| Compound | System | Method | Remark | Result |
|---|---|---|---|---|
| NH$_2$ on the pristine SrO-terminated (001) surface of tetragonal SrTiO$_3$ | associative (non-dissociative) adsorption at 0.83 nm⁻² | ωB97M-V//r²SCAN+rVV10 | not checked against measurements; the real surface's reconstruction is left out | adsorbate binding energy E$_b$ (more negative = stronger binding) -0.50 eV |
| NF3 adsorbed on bare wurtzite ZnO(10-10) | coverage 0.75 per nm², intact | ωB97M-V//r²SCAN+rVV10 | not checked against measurements; at best metastable, as a reacted form is lower in r2SCAN+rVV10 | adsorbate binding energy E$_b$ (more negative = stronger binding) -0.38 eV |
| NiCl2 adsorbed on Ni/Si-terminated NiSi(111) precovered with 2.6 H per nm² | 1.16 nm² cell | optB88-vdW//rev-vdW-DF2 | the same calculation in rev-vdW-DF2 missed its lab check on clean surfaces; the layer rearranges into a higher form than its reference, and a lower one may exist; it may split as it lands | adsorption energy ΔE$_{ads}$ (exothermic negative) -3.89 eV; adsorption energy difference from the bare surface (positive if weaker) 0.14 eV |
| HI on Mo(110) with 1.8 preadsorbed CH$_2$CHCHCH$_2$ per nm² | A = 1.12 nm² | optB88-vdW//rev-vdW-DF2 | the same calculation in rev-vdW-DF2 missed its lab check on clean surfaces; the layer has a lower arrangement that the search missed | adsorption energy ΔE$_{ads}$ (exothermic negative) -0.84 eV |
| atomic Cl adsorbed on Si-terminated NbSi2(10-12) precovered with 11.7 F per nm² | 1.53 nm² cell | r²SCAN+rVV10//rev-vdW-DF2 | the same calculation in rev-vdW-DF2 missed its lab check on clean surfaces; the surface itself rearranges; the layer rearranges into a lower form than its reference; the layer has a lower arrangement that the search missed; may include a further rebuilding of the surface | adsorption energy ΔE$_{ads}$ (exothermic negative) -3.92 eV |
| BCl3 adsorbed on bare rutile GeO2(110) | coverage 0.93 per nm², intact | rev-vdW-DF2//r²SCAN+rVV10 | not checked against measurements; depends on the slab's thickness; at best metastable, as a reacted form is lower in r2SCAN+rVV10 | adsorbate binding energy E$_b$ (more negative = stronger binding) -0.58 eV |
| CoCp(CO)2 adsorbed on aminated monoclinic HfO2(001), with 3.8 bridging NH2 and 3.8 bridging OH per nm² | coverage 0.95 per nm², intact | ωB97M-V//r²SCAN+rVV10 | not checked against measurements; the surface is metastable, as it has a lower form; at best metastable, as a reacted form is lower in r2SCAN+rVV10 | adsorbate binding energy E$_b$ (more negative = stronger binding) -0.78 eV |
| CH$_3$ on Rh(211) with 1.7 preadsorbed MeCp ligands per nm² | A = 1.78 nm² | optB88-vdW//rev-vdW-DF2 | the same calculation in rev-vdW-DF2 missed its lab check on clean surfaces; the layer has a lower arrangement that the search missed | adsorption energy ΔE$_{ads}$ (exothermic negative) -2.38 eV |